Computed values

F5 Mg1 Sb1 (Immm, no. 71) was studied in r2SCAN, where its theoretical band gap equals 2.56 eV.

Within mBEEF, In1 N1 Sc2 Y1 (P4/mmm, no. 123) is found to have a mean density of states in a window of roughly ±0.2 eV centred on EF of 0.485 states/eV per atom.

Within PBEsol+U, cubic spinel zinc gallate (+1.6% uniaxial strain parallel to [001]) (remark: doubtful) is found to have a hole effective mass (harmonic mean over directions) of 1.685 mₑ.

Within LDA, CuCoSnSe4 (Imma) is found to have a mean density of states in a window of roughly ±0.4 eV centred on EF of 0.410 states/eV per atom.

Au2CoSn (P4/mmm) was studied in r2SCAN, where its enthalpy of formation equals 0.24 eV/atom.

Ag4 Au4 Cd1 (I4/mmm, no. 139) was studied in r2SCAN+SOC, where its mean density of states in a window of roughly ±0.2 eV centred on EF equals 0.272 states/eV per atom.

Au1 Bi3 Co1 Cu1 (P-3m1, no. 164) was studied in MACE-MPA-0 (machine-learned potential), where its cell volume per atom equals 22.5 Å3/atom.

Within PBEsol, As3 Br1 Cl14 (I4/m, no. 87) is found to have an enthalpy of formation of -0.49 eV/atom.